First-principles data

Crystal; Space group; System; experimental value; Method; Remark; Electron affinity [eV]
Bi2Sb2Te5Se; -; sheet; -; HSE; doubtful; 4.6
SnSSe; -; nanosheet, +2.4% in-plane biaxial strain; -; GGA-PBEsol; doubtful; 5.2
ordered Na₂S₀.₅Se₀.₅(101); P4/mmm; 15.3-Å-thick slab; -; HSE06@PBE; -; 1.6
In₂AlGa₃N₆(101̄0); P31m; 4.9-Å-thick slab; -; PBE+D3(BJ); -; 4.4
HgCdSeTe(112̄0); P3m1; 11.4-Å-thick slab; -; HSEsol; -; 4.3
ceria (CeO2); Fm-3m; (111) surface, 9.3 Å film; CeO2 (Fm-3m): electron affinity 4 eV (from conduction band minimum versus vacuum); HSE; -; 3.7
Al₂ScInO₆(001); P2₁/c; 10.3-Å-thick slab; -; GGA-PBE; -; 5.1
InSbSeTe2; R3m; sheet, 1 layer; -; HSE; doubtful; 4.2
ordered In₀.₅Ga₀.₅Se; -; neutral In-on-Ga antisite in a sheet, 32-atom supercell; -; PBE0@PBE; -; 3.7
calcium fluoride (CaF₂); -; (010) slab, approximately 7 Å thick; -; GGA-PBE; -; 1.2
NaAs; P212121; (100) surface, 5.9 Å film; -; GGA-PBEsol; -; 3.4
gallium phosphide (GaP); -; (110) slab, 17.3-Å-thick slab; electron affinity 3.45 eV (single crystal, (110) face, cleaved surface, approximate preliminary value, photoemission); HSE06@PBE; -; 4.0
ordered Ga₀.₅Al₀.₅P(112̄0); P3m1; 9.7-Å-thick slab; -; GGA-PBEsol; -; 4.0
wurtzite zinc selenide(101̄0); -; 7.0-Å-thick slab; ZnSe (cubic, F-43m): electron affinity 4.09 eV; GGA-PBE; -; 3.9
SnO2; -; (100) film, about 7 Å thick; -; GGA-PBE; -; 6.4
AlTlBr₄; C2/m; nanosheet, number of layers: 2; -; DFT-LDA; -; 4.2